2H-MoS2 (space group P63/mmc) doped with 2.3×10²¹ cm⁻³ nitrogen occupying 6.25% of the sulfur sites, bulk layered material, ordered neutral dopants, lattice constants fixed at pristine r2SCAN+rVV10 values, SOC neglected
functional: r2SCAN on r2SCAN+rVV10 geometries
remark: not checked against measurements; its carriers are neither clearly free nor bound
conduction-band shift ΔE_c relative to the undoped crystal, aligned at the host cores: 0.133 eV
CBM spectral weight: 86 %
nitrogen character of the conduction band edge: 0.7 %

a-Al2O3 with a surface OH coverage of 7.2 per nm², MoCl5 adsorbed on a full inhibitor layer of acetic acid (bound by AcOH + OH* → C2H3O2* + H2O; 5.4 per nm²), 1.11 nm² supercell
functional: r2SCAN+rVV10
remark: not checked against measurements; one patch of a glass that a learned potential made; the reference layer relaxed to a lower form; the slab has a lower form
adsorption energy for molecular (undissociated) adsorption, negative if favorable: -1.28 eV

Ru(0001) surface with a monolayer of hydrogen adsorbed at fcc hollow sites, surface Ru atom (bonded to 2 H and 9 Ru, and to S of the adsorbate; 0.1 Å above the adsorbate-free surface's top heavy atom; one of 3 alike) beside reacted COS (turned into CHOS (with H from the slab, on Ru)), surface coverage 0.99 nm⁻²
functional: r2SCAN ΔSCF on r2SCAN+rVV10 geometries
remark: its lab check passed, but had no case like this; other products may be lower
Ru 3d5/2 XPS peak position on a Fermi-referenced binding-energy scale calibrated with one measured line: 279.92 eV
Ru 3d5/2 binding energy shift relative to the substrate peak: -0.07 eV
Ru 3d5/2 XPS shift due to initial-state effects, measured from the substrate's own peak: -0.05 eV
final-state component of the Ru 3d5/2 CLS (referenced to the substrate line): -0.02 eV

OH-covered Cu2O(100) (5.6 bridging OH per nm²), a model for native Cu oxide, full inhibitor layer of butanethiol (bound by BuSH + OH* → C4H9S* + H2O), inhibitor coverage 5.6 nm⁻² (molecules), 1.43 nm² cell
functional: HSE06-D3(BJ)//r2SCAN+rVV10
remark: r2SCAN+rVV10 missed its lab check on layers' densities and losses
mean reaction energy per molecule: -1.57 eV
ΔE_r of re-attaching the weakest-held molecule: -1.73 eV

monoclinic HfZrO4 (P2_1), copper interstitial (Cu(i)), ordered structure, atoms exchanged with the bulk elements
functional: r2SCAN with HSE06 band edges
remark: a lower state may be missing; not checked against measurements
defect formation energy E^f for a mid-gap Fermi level: 3.27 eV
most stable charge state with the Fermi level at midgap: 1 e

wurtzite AlN in which Ca replaces 18.8% of the cations and 6.25% of the N sites are left vacant for charge compensation, unstressed, disorder represented by a single Al39Ca9N45 quasirandom cell
functional: r2SCAN+rVV10
remark: this method missed its lab check
in-plane optical dielectric constant (perpendicular to c): 4.73
ε∞ (E ∥ c): 4.93

dissociation of adsorbed SiH2I into SiH2* and I* on Si-terminated C54 TiSi2(111)
functional: harmonic transition-state theory on rev-vdW-DF2
remark: this method missed its lab check on barriers
log₁₀ of the forward rate constant k_f (s⁻¹) at 200 °C: 11.6
log₁₀ of the forward rate constant k_f (s⁻¹) at 300 °C: 11.7
log₁₀ of the forward rate constant k_f (s⁻¹) at 400 °C: 11.8
log10 k_b (s⁻¹ per site, unit coverages) at 300 °C: 10.0

bare TiN(100) surface, reaction Ru(tmm)(CO)3 → Ru(tmm)(CO)2* + CO* (Ru(tmm)(CO)3 = tricarbonyl(trimethylenemethane)ruthenium) at a full inhibitor layer of aniline (bound by aniline → C6H6N* + ½ H2; 4.5 per nm²), less one molecule per cell,, 1.78 nm² surface unit cell, gas-phase pressure of 10 Pa
functional: transition-state theory on r2SCAN+rVV10
remark: not checked against measurements; from a constrained structure, not a true saddle; with estimated vibrations
Arrhenius activation energy of the reaction from the adsorbed state at 250 °C: 0.68 eV
log10 of the prefactor of the reaction from the adsorbed state in s⁻¹ at 250 °C: 13.1
log10(k/s⁻¹) from the adsorbed state at 250 °C: 6.6
log k_b (base 10, backward reaction, s⁻¹) at 250 °C: 10.3
lg(r_f / s⁻¹) per site, reverse reaction excluded, T = 250 °C: -4.3

WOCl* on Si-terminated t-WSi2(112)
functional: optB88-vdW//rev-vdW-DF2
remark: the same calculation in rev-vdW-DF2 missed its lab check on binding energies
harmonic free energy of adsorption at 10 Pa and 200 °C: -4.48 eV
harmonic free energy of adsorption at 10 Pa and 300 °C: -4.19 eV
harmonic free energy of adsorption at 10 Pa and 400 °C: -3.89 eV

protonolysis reaction SiH(CH3)3(g) + HCl(g) → SiHCl(CH3)2(g) + CH4(g)
functional: ωB97X-D3(BJ)
298 K reaction entropy at 1 bar: 3.8 J/(mol K)
ΣZPE(products) − ΣZPE(reactants): 8.0 kJ mol⁻¹

an adlayer of iPr-dad on Ni/Si-terminated NiSi(111), 1.54 nm² cell, iPr-dad: 1,4-diisopropyl-1,4-diazabutadiene
functional: rev-vdW-DF2
work function of the adsorbate-covered surface at 0.6 per nm²: 3.88 eV
average Bader charge per adsorbate at a coverage of 0.6 nm⁻²: -1.45 e
work function of the adsorbate-covered surface at 1.3 per nm²: 3.29 eV
average Bader charge per adsorbate at a coverage of 1.3 nm⁻²: -1.53 e
work function of the adsorbate-covered surface at 1.9 per nm²: 3.26 eV
average Bader charge per adsorbate at a coverage of 1.9 nm⁻²: -1.46 e

α-quartz SiO2, boron–hydrogen defect pair (B(Si)–H(i)), charge -1, spin 1/2, about C1 symmetry, nucleus: O with 2 Si at 1.60 to 1.61 Å, 2.38 Å from the atom with the most spin
functional: HSE
remark: this charge is never the stable one
¹⁷O Fermi contact term: -25.1 MHz
axial component of the ¹⁷O hyperfine tensor, (A∥ − A_iso)/2: -3.53 MHz
eQV_zz/h at the ¹⁷O nucleus: -5.60 MHz
asymmetry parameter η: 0.12
net spin within the atom's Voronoi cell: 0.020 electrons
spin-up minus spin-down s occupation in the atom's PAW sphere: 0.003 electrons

Zn-Si co-doped h-BN-like AlN (8.33% Zn, 8.33% Si of cation sites), constrained to be planar, ε_xx = ε_yy = -1% referred to the wurtzite phase's (0001) plane, one SQS realization, Al40Zn4Si4N48
functional: HSE06 on r2SCAN+rVV10 geometries
remark: this method missed its lab check
computed E_gap (counting any defect levels): 4.50 eV

gaseous Zn(allyl)Me, name: (allyl)(methyl)zinc
functional: B2GP-PLYP-D3(BJ)//ωB97X-D3(BJ)
remark: not checked against measurements
vertical ionisation energy (VIE): 8.30 eV
adiabatic ionization energy (AIE): 7.81 eV

prereactive complex in the gas-phase abstraction reaction of AlH(CH3)2 with CH3 forming AlH(CH2)(CH3) and CH4, S = 1/2
functional: ωB97X-D3(BJ)
molar entropy at 298 K and 1 bar referenced to the isolated reactants: -122.1 J/(mol K)
r(Al–C) for the extra bond linking the two reactants: 2.48 Å
Mayer bond order for the additional inter-reactant Al-C bond: 0.35
Hirshfeld fragment charge (first reactant): -0.18 e
net unpaired spin population on the atoms from the first reactant: 0.18

Ti grown pseudomorphically on Zr(0001)
functional: GGA-PBEsol
remark: the same calculation in r2SCAN+rVV10 missed its lab check on wetting; a layer relaxed to another structure in this method
formation energy per atom of monolayer 3 relative to the unstrained bulk metal: 0.18 eV

SiCl3N(C(CH3)(NCH(CH3)2))(CH(CH3)2) adsorbed on the (100) surface of CoSi terminated by both Co and Si
functional: rev-vdW-DF2
remark: this method missed its lab check on binding energies; a lower, chelated state may have been missed
harmonic free energy of adsorption at 10 Pa and 200 °C: 0.56 eV
harmonic free energy of adsorption at 10 Pa and 300 °C: 0.86 eV
harmonic free energy of adsorption at 10 Pa and 400 °C: 1.15 eV

Lu-doped wurtzite AlN with Lu on 8.33% of cation sites, (0001) thin film under +1% biaxial strain, one quasirandom Al44Lu4N48 supercell, monodomain state
functional: r²SCAN
remark: the same calculation in r2SCAN+rVV10 missed its lab check
piezoelectric strain coefficient d33,f of a clamped thin film, normal to the film plane: 6.12 pm/V

removal of a neutral CO fragment from SiH2(CO)⁺ in vacuum to leave SiH2⁺
functional: ωB97M-V//ωB97X-D3(BJ)
remark: not checked against measurements
dissociation energy at 0 K: 1.52 eV

InGaZnO4 in the amorphous state, In atom (bonded to 5 O; to 6 O without the defect; 3.30 Å from the defect) at interstitial H (charge -1; as H on metal; nearest metals In at 1.8 Å, In at 2.0 Å, Ga at 2.7 Å, Zn at 2.7 Å and Zn at 3.0 Å)
functional: r²SCAN
remark: not checked against measurements; a learned potential made the glass; usually not the lowest form at this charge; includes a lasting rearrangement of the glass; without the cell's charged background, about 0.2 eV higher per unit of positive charge; with the core hole its sign may differ
ΔE_B(In 1s, initial state) with respect to the pristine-film In average: -0.15 eV
defect-induced initial-state shift in the In 1s binding energy of the same atom: 0.07 eV

amorphous oxide with a metal composition of In:Ga:Zn = 10:1:1, O atom (bonded to 3 In; to 3 In and 1 Zn without the defect; 3.31 Å from the defect) at interstitial H (charge -1; as H on metal; nearest metals In at 1.8 Å, In at 2.0 Å, Ga at 3.2 Å, In at 3.3 Å and Zn at 3.5 Å)
functional: HSE06 on r2SCAN geometries
remark: such values missed their lab check; a learned potential made the glass; usually not the lowest form at this charge
¹⁷O NMR quadrupolar coupling parameter C_Q: 2.50 MHz

interface between Al- and Al2-terminated θ-CuAl2(110) slabs with 8.2 interfacial F atoms per nm², listed in order from bottom to top, close-packed rows aligned in plane
functional: r²SCAN
remark: an idealized interface
minimum F-Al distance: 1.75 Å
minimum F-Cu distance: 3.27 Å

gas-phase reaction Y(NHMe)3 → Y(NHMe)2 + NHMe
functional: r2SCAN-D4//PBE0-D3(BJ)
remark: not checked against measurements
BDE_298: 345.1 kJ mol⁻¹

free pair of neutral aluminum and nickel atoms, lowest state found, V(r)/(Z_1Z_2e²/4πε_0r)
functional: scalar-relativistic r2SCAN
remark: not checked against measurements
Coulomb screening function at an internuclear distance of 0.5 Å: 0.0685
Coulomb screening function at an internuclear distance of 0.6 Å: 0.0472
Coulomb screening function at an internuclear distance of 0.7 Å: 0.0331
Coulomb screening function at an internuclear distance of 0.8 Å: 0.0224
Coulomb screening function at an internuclear distance of 0.9 Å: 0.0149
Coulomb screening function at an internuclear distance of 1 Å: 0.00980